At the hybrid DFT (HSE06) level, L10 AuCu (P4/mmm) (+1.6% uniaxial strain along [110]) shows a theoretical bandgap of 0.00 eV. According to HSE06@PBE, HfZr3S8 (C2/m) (+3.6% shear strain between [010] and [100]) has a theoretical bandgap of 1.84 eV. At the hybrid DFT (HSE06) level, Au5SnSb (P4/mmm, tetragonal) shows a theoretical bandgap of 0.00 eV. According to HSEsol, Ba2PtCuSb2 (P-6m2, hexagonal) has a theoretical bandgap of 0.00 eV. According to DFT (PBEsol), TiIr2 (Cmmm, orthorhombic) has a theoretical bandgap of 0.00 eV. At the mBJ level, SiO2 (P6322) (-2.4% uniaxial strain along [11-20]) shows a theoretical bandgap of 9.02 eV. Measurements on unstrained SiO2 (phase not stated) find a band gap of 9.0 eV (300 K). According to hybrid DFT (HSE06), Mo2TiTe6 (C2/m) has a theoretical bandgap of 0.00 eV. At the SCAN+rVV10 level, CePtPO (P4/nmm) shows a theoretical bandgap of 0.00 eV. According to GW (G₀W₀@PBE), CaFe2O4-type calcium gallate has a theoretical bandgap of 5.04 eV. According to vdW-DF-C09, YLuAl2O6 (P-3m1, trigonal) (uniaxially strained by +2% along [1-100]) has a theoretical bandgap of 3.48 eV. At the r2SCAN+rVV10 level, MnBr3 (manganese tribromide) (R-3, rhombohedral) (ferromagnetic (10-10) planes stacked antiferromagnetically) shows a theoretical bandgap of 0.62 eV. At the r2SCAN+D4+SOC level, Th3P4-type La3Te4 shows a theoretical bandgap of 0.00 eV. According to WC, LaInOSe2 (P4/nmm, tetragonal) has a theoretical bandgap of 0.89 eV. According to HSE06+D3, carbon dioxide-I (ε = +3% along [110], all other strain components zero) has a theoretical bandgap of 8.52 eV. According to HISS, Pt2SSeTe2 (R3m, rhombohedral) has a theoretical bandgap of 0.00 eV. At the DFT (r2SCAN) level, Zr2CoPtCu2In2 (P-4m2, tetragonal) (at the lattice parameters of Zr2CoPtCu2Al2) shows a theoretical bandgap of 0.00 eV.